With r2SCAN, we obtain for MnRh2Ga2Al2 (R-3m) a G of 61 GPa and a tensile modulus of 162 GPa.
Calculations on Cd2C2O3SI4 (P1) with r2SCAN yield a G of 3 GPa and a tensile modulus of 8 GPa.
With r2SCAN, we obtain for Bi1 K1 La1 O6 Sc1 (Pc) a G of 70 GPa and a tensile modulus of 180 GPa.
With r2SCAN, we obtain for ZnAl3GeN5 (P1) a G of 119 GPa and a tensile modulus of 299 GPa.
Calculations on Ge4 Ir1 (P3121) with r2SCAN yield a G of 69 GPa and a tensile modulus of 174 GPa.
Calculations on Pd6Ga2B (Fm-3m) with PBEsol yield a G of 37 GPa and a tensile modulus of 104 GPa.
Calculations on C4 N5 S3 (P21/c) with r2SCAN+rVV10 yield a G of 12 GPa and a tensile modulus of 30 GPa.
Calculations on P15 S2 (P21/c) with r2SCAN+rVV10 yield a G of 14 GPa and a tensile modulus of 37 GPa.